First-principles data

- rhombohedral Zr2MgH6 (R-3m): DFT (PBEsol) crystal density 4.47 g/cm3, E_hull (compound itself excluded from the hull) -28 meV/atom, N(EF) 0.13 per eV per atom